DFT results

The point defect Se_O in β-gallium(III) oxide (C2/m) (q = +2, 3-fold coordinated O site, host O–Ga bond lengths 1.84–1.94 Å) was studied in DFT (r2SCAN) (remark: such values missed their lab check), where its initial-state O 1s core-level binding-energy shift relative to the perfect crystal (single atom 3.1 Å from the defect center, lower value of the 2 inequivalent sites at that distance) equals 0.71 eV, its initial-state chemical shift of the oxygen 1s binding energy, referenced to the perfect lattice, for the atom with the higher value of 2 distinct kinds lying 3.1 Å from the centre of the defect equals 0.94 eV, its initial-state ΔBE(O 1s) vs. defect-free crystal (single atom at r = 3.2 Å from defect center) equals 0.80 eV and its initial-state ΔBE(O 1s) vs. defect-free crystal (single atom at r = 4.4 Å from defect center) equals 1.00 eV.